First-principles data

We ran HSE06 on a Zn–H defect pair (Zn_Sn–H_i) in cassiterite (SnO2) (charge 0, spin 1/2, about C1 symmetry, nucleus: Sn with 6 O at 2.01 to 2.15 Å, 2.15 Å from the atom with the most spin) (remark: the isotropic part lacks core polarization) and found that its smallest-magnitude principal value of the ¹¹⁹Sn hyperfine tensor is 135 MHz, its principal ¹¹⁹Sn hyperfine coupling constant of intermediate magnitude is 138 MHz and its principal ¹¹⁹Sn hyperfine coupling constant of largest magnitude is 153 MHz.